Simulation summary

PBEsol on HSE06 geometries run on monoclinic ZrO2 [P21/c], Rh on Zr's site, charge 0, spin 1/2, about C1 symmetry, nucleus: Zr with 7 O at 2.07 to 2.27 Å, 3.61 Å from the atom with the most spin (remark: hardly checked against measurements for such a metal; the isotropic part is numerically unsure by about 3 MHz; the isotropic part lacks core polarization) finished: a_iso(⁹¹Zr) = -3.55 MHz
DD-PBE0 on HSE06 geometries run on HfZrO4 [Pc], Al on Hf's site next to Ta on Hf's site, polar orthorhombic phase, Hf and Zr in alternate (001) planes, charge +1, spin 1/2, about C1 symmetry, nucleus: Zr with 7 O at 2.01 to 2.37 Å, 2.37 Å from the atom with the most spin (remark: the isotropic part is numerically unsure by about 3 MHz; the isotropic part lacks core polarization) finished: a_iso(⁹¹Zr) = 4.04 MHz